Simulation summary

Calculations on a Si dangling bond (backed by one Ge, one O and one Si) with Sb in place of the Si (charge 0; 0.3 Å into the Si0.75Ge0.25 from the Si0.75Ge0.25/SiO2 interface at the channel's upper face; nearest its centre are Sb at 0.0 Å, O at 2.0 Å and Si at 2.6 Å) in a stack of HfO₂/SiO₂/strained-Si₀.₇₅Ge₀.₂₅(001) stack (Si in-plane lattice parameter) with PBEsol on HSE06 geometries (remark: atoms' shifts narrowly missed their lab check; one small model of the interface; the alloy is an ordered stand-in) yield an initial-state Si 2p binding-energy shift caused by the defect (one atom 3.5 Å from the defect's centre, the higher in value of 2 sorts there) of 0.05 eV, an initial-state O 1s binding-energy shift caused by the defect (one atom 3.6 Å from the defect's centre) of 0.05 eV, an initial-state Si 2p binding-energy shift caused by the defect (mean over 2 atoms 3.8 Å from the defect's centre, the lower in value of 2 sorts there) of -0.01 eV, an initial-state Si 2p binding-energy shift caused by the defect (one atom 3.8 Å from the defect's centre, the higher in value of 2 sorts there) of 0.06 eV, an initial-state O 1s binding-energy shift caused by the defect (one atom 3.8 Å from the defect's centre) of 0.03 eV and an initial-state Si 2p binding-energy shift caused by the defect (one atom 3.9 Å from the defect's centre) of 0.00 eV.